Computed values

CdCa$_4$SrTe$_6$ (C2/m, no. 12) by HISS+SOC -> min. optical phonon freq. at Γ (imag. as negative) 29.44 1/cm
CaO<sub>6</sub>Rh<sub>2</sub> (#162) by MACE-MPA-0 (machine-learned potential) (remark: without LO-TO splitting) -> top zone-centre optical mode 572 1/cm